Computed values

crystal & space group & case & functional & calculated bandgap [eV] & measured \\
\hline
BeO & I4/m & (001) biaxial strain, ε = +4.5% & HSE & 7.68 & unstrained BeO (P63mc): band gap 10.6 eV \\
PtAgCu6 & P4/mmm & - & HSE & 0.00 & - \\